HSE06-D3(BJ)//r2SCAN+rVV10 with a ωB97M-V cluster correction gives the reaction O-GaEt2* + H2O2 → O-GaEt(OOH)* + C2H6 (co-reactant's ligand exchange; following O-H* + GaEt3 → O-GaEt2* + C2H6; the grafted Ga is bonded to one O and one OH of the surface) on α-cristobalite SiO$_2$(101) with a single-silanol density of 4.9 nm⁻² (slab area 1.63 nm² per cell) (remark: r2SCAN+rVV10 missed its lab check on barriers) an E$_a$ (from the adsorbed state) of 1.29 eV, an energy of the transition state with respect to the infinitely separated reactants of 0.52 eV and a reverse barrier height measured from the adsorbed product state of 1.36 eV.
r2SCAN+rVV10 gives the etch step (*Ge)Ge(OH)3 + H2O(g) + NH3(g) → *GeH + Ge(OH)4(g) + NH3(g) (H2O breaking the last Ge-Ge back bond, with NH3 as the proton's relay; once the site has reacted with 2 H2O) on Ge(111), with one H on each top Ge atom (1.25 nm² cell) (remark: this method missed its lab check on barriers) an energy barrier from the adsorbed reactants to the transition state of 0.98 eV, an E$_{TS}$ (relative to separated reactants) of -0.03 eV and an effective barrier (largest energy rise from an earlier to a later state along the pathway, including desorption) of 1.02 eV.
r2SCAN+rVV10 predicts that the etch step F2(g) → 2 F (near the surface, with no covalent bond to it), with none of the surface's bonds parted, where those two aren't free atoms, but lie 2.0 Å apart as the molecule's anion (the first reaction of F2 near the Si-N back bond of (*N)2SiF2; once the site has reacted with 1 HF; the site also has a dative bond to *NH2) on β-Si$_3$N$_4$(0001) terminated with 6.0 NH$_2$/nm² and 6.0 NH/nm² (1.50 nm^2 surface supercell) (remark: this method missed its lab check on barriers; another bond may react more easily; no saddle was found) has a forward activation energy, relative to the initial state (IS) of 0.00 eV.
rev-vdW-DF2//r2SCAN+rVV10 gives the reaction Si-H* + V(NMe2)4 → Si-V(NMe2)3* + HNMe2 (ligand exchange on a hydrogen-ended surface) on silicon (100)-(2×1) surface, dimer dangling bonds each saturated by one H (periodic surface cell, 1.18 nm²) (remark: not checked against measurements; a lower path may exist) an activation barrier from the adsorbed state of 0.70 eV, a TS energy vs. separated reactants of 0.09 eV, a reverse reaction barrier relative to the adsorbed product state of 0.19 eV and an overall reaction barrier, maximum energy rise from any state to a subsequent state, including product desorption of 0.70 eV.